First-principles data

rhombohedral CdInPSe (R3m) by DFT (LDA) → computed E$_{gap}$ 0.27 eV
monoclinic ordered CaIn$_{1.5}$Ga$_{0.5}$Te$_{4}$ (Pm), +3.6% (010) biaxial strain by BLYP → strain energy 10.97 meV/atom, mean in-plane normal stress in the tension-positive convention 1.183 GPa
orthorhombic HfMg$_{5}$ (Cmmm) by DFT-HSE06 → electronic DOS in a window of about ±0.2 eV centered on the Fermi energy 0.456 states/eV per atom
cubic TiRuRhGe (F-43m) by MACE-MPA-0 (machine-learned potential) (remark: doubtful: the cell is unstable against strain in DFT) → bulk modulus B 230 GPa
monoclinic Pt$_{2}$P$_{3}$N (P2$_{1}$), uniaxial [010] strain of -1.5% by DFT-PBEsol → softest optical mode frequency at q = 0 (negative if unstable) 115.8 cm^-1
rhombohedral BaNi$_{2}$Cd (R-3m) by DFT-PBEsol (remark: without LO-TO splitting) → ω$_{max}$(Γ) 231 cm^-1
CaSiP2 (I-42d) by DFT-PBEsol → hole effective mass (harmonic mean over directions) 0.378 m0, maximum phonon frequency at Γ (simulation cell) 506.4 cm^-1
hexagonal Cd$_{2}$MnS$_{3}$ (P6$_{3}$mc), +2% (11-20) biaxial strain by PBE0 (remark: not the ground state) → magnetic moment per atom 0.83 μB per atom
WVS3Te (P3m1) by DFT (LDA) → magnetic moment per atom 0.08 μB per atom
orthorhombic HfMoB$_{2}$ (Amm2) by DFT-PBEsol → average volume per atom 11.2 Å³/atom
tetragonal Ca$_{3}$ZnAg$_{2}$ (P4/mmm) by DFT-PBEsol → c-axis resistivity–mean free path product 9.411 10⁻¹⁶ Ω m²
rhombohedral Ca$_{2}$BN$_{2}$Cl (R-3m) by DFT-PBEsol → low-frequency dielectric constant 8.2
hexagonal Cr$_{3}$N (P6$_{3}$22) by DFT (LDA) → average volume per atom 9.7 Å³/atom
Ca2PbS3 (P-3m1) by PET-MAD-S 1.6 (machine-learned potential) → softest optical mode frequency at q = 0 (negative if unstable) 59.35 cm^-1, average lattice thermal conductivity at 300 K 2.914 W/m·K, κ$_{L}$ perpendicular to c at 300 K 3.334 W/m·K, lattice thermal conductivity κ$_{L}$ along c at 300 K 2.075 W/m·K, κ$_{l}$,avg (300 K, no isotope scattering) 2.936 W/m·K
NbRh2Hg (I4/mmm), +2% biaxial strain in the (001) plane, other dimensions held by DFT-PBEsol → electronic DOS in a window of about ±0.2 eV centered on the Fermi energy 0.443 states/eV per atom, Fermi-surface average of v$_{F}$ 5.296 10⁵ m/s, strain energy 17.36 meV/atom, mean in-plane normal stress in the tension-positive convention 8.450 GPa
cubic Rb$_{6}$OTe$_{2}$ (Fm-3m) by DFT-PBEsol → E$_{form}$ -1.01 eV/atom